Calculated properties

## xenon–tantalum neutral-atom pair in isolation, lowest electronic state found
scalar-relativistic r²SCAN results
highest occupied orbital energy (0.4 Å apart): -4.64 eV
highest occupied orbital energy (0.45 Å apart): -4.71 eV
highest occupied orbital energy (0.5 Å apart): -5.37 eV
highest occupied orbital energy (0.6 Å apart): -4.71 eV
highest occupied orbital energy (0.7 Å apart): -2.49 eV
highest occupied orbital energy (0.8 Å apart): -2.91 eV

## cobalt–lead neutral-atom pair in isolation, lowest electronic state found
scalar-relativistic r²SCAN results
highest occupied orbital energy (0.35 Å apart): -3.68 eV
highest occupied orbital energy (0.4 Å apart): -3.47 eV
highest occupied orbital energy (0.45 Å apart): -3.60 eV
highest occupied orbital energy (0.5 Å apart): -3.41 eV
highest occupied orbital energy (0.6 Å apart): -3.82 eV
highest occupied orbital energy (0.7 Å apart): -4.79 eV

## germanium–iridium neutral-atom pair in isolation, lowest electronic state found
scalar-relativistic r²SCAN results
highest occupied orbital energy (0.8 Å apart): -3.63 eV
highest occupied orbital energy (0.9 Å apart): -3.89 eV
highest occupied orbital energy (1 Å apart): -3.90 eV
highest occupied orbital energy (1.1 Å apart): -3.66 eV
highest occupied orbital energy (1.2 Å apart): -4.53 eV
highest occupied orbital energy (1.3 Å apart): -4.84 eV

## arsenic–mercury neutral-atom pair in isolation, lowest electronic state found
scalar-relativistic r²SCAN results
highest occupied orbital energy (0.8 Å apart): -2.86 eV
highest occupied orbital energy (0.9 Å apart): -5.80 eV
highest occupied orbital energy (1 Å apart): -6.13 eV
highest occupied orbital energy (1.1 Å apart): -5.79 eV
highest occupied orbital energy (1.2 Å apart): -5.55 eV
highest occupied orbital energy (1.3 Å apart): -5.37 eV

## an isolated pair of neutral Be and Os atoms, lowest electronic state found
scalar-relativistic r²SCAN results
highest occupied orbital energy (0.45 Å apart): -5.26 eV
highest occupied orbital energy (0.5 Å apart): -4.87 eV
highest occupied orbital energy (0.6 Å apart): -4.40 eV
highest occupied orbital energy (0.7 Å apart): -4.17 eV
highest occupied orbital energy (0.8 Å apart): -4.04 eV
highest occupied orbital energy (0.9 Å apart): -3.96 eV

## helium–mercury neutral-atom pair in isolation, lowest electronic state found
scalar-relativistic r²SCAN results
highest occupied orbital energy (2.4 Å apart): -6.77 eV
highest occupied orbital energy (2.6 Å apart): -6.86 eV
highest occupied orbital energy (2.8 Å apart): -6.92 eV
highest occupied orbital energy (3 Å apart): -6.96 eV

## an isolated pair of neutral Al and S atoms, lowest electronic state found
scalar-relativistic r²SCAN results
highest occupied orbital energy (0.9 Å apart): -3.58 eV
highest occupied orbital energy (1 Å apart): -3.64 eV
highest occupied orbital energy (1.1 Å apart): -3.96 eV
highest occupied orbital energy (1.2 Å apart): -4.44 eV
highest occupied orbital energy (1.3 Å apart): -4.95 eV
highest occupied orbital energy (1.4 Å apart): -5.37 eV

## arsenic–molybdenum neutral-atom pair in isolation, lowest electronic state found
scalar-relativistic r²SCAN results
highest occupied orbital energy (2.2 Å apart): -5.28 eV

## an isolated pair of neutral H and Ta atoms, lowest electronic state found
scalar-relativistic r²SCAN results
highest occupied orbital energy (0.7 Å apart): -5.00 eV
highest occupied orbital energy (0.8 Å apart): -4.87 eV
highest occupied orbital energy (0.9 Å apart): -3.72 eV
highest occupied orbital energy (1 Å apart): -3.67 eV
highest occupied orbital energy (1.1 Å apart): -3.66 eV
highest occupied orbital energy (1.2 Å apart): -3.68 eV

## argon–antimony neutral-atom pair in isolation, lowest electronic state found
scalar-relativistic r²SCAN results
highest occupied orbital energy (0.25 Å apart): -2.07 eV
highest occupied orbital energy (0.3 Å apart): -2.30 eV
highest occupied orbital energy (0.35 Å apart): -2.53 eV
highest occupied orbital energy (0.4 Å apart): -2.32 eV
highest occupied orbital energy (0.45 Å apart): -2.14 eV
highest occupied orbital energy (0.5 Å apart): -3.15 eV

## nickel–osmium neutral-atom pair in isolation, lowest electronic state found
scalar-relativistic r²SCAN results
highest occupied orbital energy (0.35 Å apart): -5.51 eV
highest occupied orbital energy (0.4 Å apart): -5.61 eV
highest occupied orbital energy (0.45 Å apart): -5.26 eV
highest occupied orbital energy (0.5 Å apart): -4.89 eV
highest occupied orbital energy (0.6 Å apart): -4.76 eV
highest occupied orbital energy (0.7 Å apart): -5.09 eV

## an isolated pair of neutral F and I atoms, lowest electronic state found
scalar-relativistic r²SCAN results
highest occupied orbital energy (1.1 Å apart): -5.40 eV
highest occupied orbital energy (1.2 Å apart): -5.52 eV
highest occupied orbital energy (1.3 Å apart): -5.71 eV
highest occupied orbital energy (1.4 Å apart): -5.94 eV
highest occupied orbital energy (1.5 Å apart): -6.19 eV
highest occupied orbital energy (1.6 Å apart): -6.44 eV

## boron–lanthanum neutral-atom pair in isolation, lowest electronic state found
scalar-relativistic r²SCAN results
highest occupied orbital energy (0.45 Å apart): -3.11 eV
highest occupied orbital energy (0.5 Å apart): -3.02 eV
highest occupied orbital energy (0.6 Å apart): -2.93 eV
highest occupied orbital energy (0.7 Å apart): -2.67 eV
highest occupied orbital energy (0.8 Å apart): -3.32 eV
highest occupied orbital energy (0.9 Å apart): -3.83 eV

## technetium–tantalum neutral-atom pair in isolation, lowest electronic state found
scalar-relativistic r²SCAN results
highest occupied orbital energy (1.4 Å apart): -3.83 eV
highest occupied orbital energy (1.5 Å apart): -3.97 eV
highest occupied orbital energy (1.6 Å apart): -4.17 eV
highest occupied orbital energy (1.8 Å apart): -4.62 eV
highest occupied orbital energy (2 Å apart): -3.83 eV

## an isolated pair of neutral Ni atoms, lowest electronic state found
scalar-relativistic r²SCAN results
highest occupied orbital energy (0.6 Å apart): -5.43 eV
highest occupied orbital energy (0.7 Å apart): -5.50 eV
highest occupied orbital energy (0.8 Å apart): -4.51 eV
highest occupied orbital energy (0.9 Å apart): -5.06 eV
highest occupied orbital energy (1 Å apart): -4.79 eV
highest occupied orbital energy (1.1 Å apart): -4.05 eV

## iron–arsenic neutral-atom pair in isolation, lowest electronic state found
scalar-relativistic r²SCAN results
highest occupied orbital energy (1.2 Å apart): -3.89 eV
highest occupied orbital energy (1.3 Å apart): -4.41 eV
highest occupied orbital energy (1.4 Å apart): -4.58 eV
highest occupied orbital energy (1.5 Å apart): -4.65 eV
highest occupied orbital energy (1.6 Å apart): -4.67 eV
highest occupied orbital energy (1.8 Å apart): -5.06 eV